DFT results

Compound	Method	Remark	Energy change on exchange with a surface atom [eV]
isolated W adatom on one Zn layer pseudomorphic with Cu(111)	r²SCAN+rVV10	the adatom is metastable, as it's lower once it enters or rearranges the surface; functionals disagree on its spin; the added element's arrangement is assumed	-2.666